r2SCAN with semicore states predicts that an O atom (bonded to 1 In and 3 Ga at 1.95 to 2.19 Å) in amorphous indium gallium oxide with an atomic In:Ga ratio of 1:5 (defect-free, melt-quenched sample 1) (remark: such values missed their lab check; a learned potential made the glass) has a ¹⁷O NMR quadrupolar coupling parameter C_Q of 1.90 MHz.
r2SCAN+rVV10 predicts that Gd-doped antipolar orthorhombic Pbca Hf<sub>0.5</sub>Zr<sub>0.5</sub>O<sub>2</sub> with 6.25% Gd on the cation sites and 1.56% charge-compensating O vacancies on the O sites (in-plane lattice fixed to the polar phase's (111) plane at -3% biaxial strain, most stable orientation of this phase, one Hf<sub>15</sub>Zr<sub>15</sub>Gd<sub>2</sub>O<sub>63</sub> special quasirandom structure) has an effective coordination number of Gd of 6.4, a mean bond distance of Gd to its bonded neighbours of 2.261 Å, an effective coordination number of Hf of 6.7, a mean bond distance of Hf to its bonded neighbours of 2.111 Å, an effective coordination number of Zr of 6.7 and a mean bond distance of Zr to its bonded neighbours of 2.123 Å.
a collision-limit estimate on ωB97M(2)//PBE0-D3(BJ) gives the gas-phase reaction CaH2 → CaH + H (remark: not checked against measurements) a log₁₀ of the upper-bound high-pressure-limit rate coefficient in s⁻¹ at 200 °C of -11.4, a log₁₀ of the upper-bound high-pressure-limit rate coefficient in s⁻¹ at 300 °C of -6.7 and a log₁₀ of the upper-bound high-pressure-limit rate coefficient in s⁻¹ at 400 °C of -3.4.
ωB97X-D3(BJ) predicts that gaseous Co(CO)(NO)(CNMe)⁻ (doublet, anion of: carbonyl(methyl isocyanide)(nitrosyl)cobalt) has a Hirshfeld spin population on the nitrosyl ligand of 1.33 and a Hirshfeld spin population on the methyl isocyanide ligand of 0.48.
B2GP-PLYP-D3(BJ)//ωB97X-D3(BJ) gives the dissociative attachment process e + AsHF → H⁻ + AsF in the gas phase (remark: not checked against measurements) a thermochemical threshold at 0 K of 2.19 eV.
r2SCAN+rVV10 with HSE06 band edges predicts that Sb<sub>In</sub> in ordered In<sub>0.75</sub>Al<sub>0.25</sub>As [#215] (ordered alloy) (remark: such peaks were too low in GaN) has an emission peak energy for radiative hole capture in charge state +1 of 0.45 eV.
r2SCAN+rVV10 predicts that the reaction Si-O + HCl → Si-Cl + H-O of one molecule with one Si-O bond in methylated silica glass (SiCOH) with three Si atoms per methyl group (simulation cell Si<sub>30</sub>C<sub>10</sub>O<sub>55</sub>H<sub>30</sub>) (one bond chosen as representative, 1.62 Å long, coordination 4 O at the attacked Si and 2 Si at the leaving O, angle at that O 132°) (remark: not checked against measurements; the glass is a bond-switching model) has a pre-reactive complex energy relative to the separated reactants (free molecule and empty glass) of -0.35 eV.
PBEsol on rescaled r2SCAN geometries gives the Cl_Cu–S_Cu defect pair in copper [#225] (supercell with 108 lattice sites) (remark: the same calculation in r2SCAN missed its lab check on indium's pairs in Cu and Ag; the two sharing one site, which wasn't tried, may be lower; the interaction reaches far, so further shells and periodic images may matter) a maximum binding energy among the configurations examined (attraction positive) of 0.412 eV.
rev-vdW-DF2 predicts that a C5H5 overlayer on Si-terminated Mo<sub>3</sub>Si(110) (surface cell area 1.35 nm²) (remark: not checked against measurements) has a mean reaction energy per adsorbate for forming the adlayer from CH<sub>4</sub>(g) and H<sub>2</sub>(g), at 0.7 nm⁻² of 5.17 eV, a mean reaction energy per adsorbate for forming the adlayer from CH<sub>4</sub>(g) and H<sub>2</sub>(g), at 1.5 nm⁻² of 5.18 eV, a mean reaction energy per adsorbate for forming the adlayer from CH<sub>4</sub>(g) and H<sub>2</sub>(g), at 2.2 nm⁻² of 5.21 eV, a mean reaction energy per adsorbate for forming the adlayer from CH<sub>4</sub>(g) and H<sub>2</sub>(g), at 3.0 nm⁻² of 5.23 eV, a mean reaction energy per adsorbate for forming the adlayer from CH<sub>4</sub>(g) and H<sub>2</sub>(g), at 3.7 nm⁻² of 5.50 eV and a mean reaction energy per adsorbate for forming the adlayer from CH<sub>4</sub>(g) and H<sub>2</sub>(g), at 4.4 nm⁻² of 5.69 eV.
HSE06 at r2SCAN's lattice predicts that interstitial H next to interstitial H in Cu2O [Pn-3m] (charge 0, C1 symmetry, local vibrational mode: the 2nd highest of 6 found about its light atoms, mainly a stretch of Cu-H) (remark: the structure may be metastable in r2SCAN; the defect has a further local mode, which wasn't calculated; rough, as the stretch pulls hard on its neighbours) has a harmonic frequency ω of 1682 cm^-1.
PBEsol predicts that the band of the bend of NH bonded to three Al (the 2nd highest in wavenumber of 4 such; one mode per cell) at the reacting site after the step N-H* + SiMe3(NMe2) → N-SiMe3* + HNMe2 on AlN(10-10) fully covered with Al–NH<sub>2</sub> and N–H groups (one adsorbate per top-layer Al or N) (cell area 0.9 nm²) (remark: the product may have lower forms) has a harmonic frequency ω of 956 cm^-1.
rev-vdW-DF2//r2SCAN+rVV10 gives the reaction SiMe2(NMe2)2 → SiMe2(NMe2)* + NMe2* (SiMe2(NMe2)2 = bis(dimethylamino)dimethylsilane) on amorphous TiO<sub>2</sub> with 4.1 OH/nm² (1.46 nm² supercell) (remark: not checked against measurements; one patch of a glass that a learned potential made) a ΔE, separated reactants → adsorbed products, annealed surface of -1.23 eV.